Computed values

Within PBEsol, Cr2Ni3Ir3 [Fmmm] is found to have a net moment of 0.3 μB per atom.

MgBe4SSe4 [R3m] was studied in r2SCAN, where its hole mass (harmonic mean over directions) equals 0.627 m_e.

Within HSE06+D3, C7Cl5N [Pc] is found to have a calculated band gap of 4.0 eV.

Within rVV10, 1T-NbS2 [P-3m1] is found to have a density of states within about 0.2 eV of the Fermi level of 0.651 states/eV per atom, a mean Fermi velocity of 4.137 10⁵ m/s, a shear modulus (Hill average) of 30.10 GPa, a Young's modulus (Hill average) of 74.47 GPa, an energy relative to the P63/mmc structure of 18.80 meV/atom and a Poisson's ratio (Hill average) of 0.237.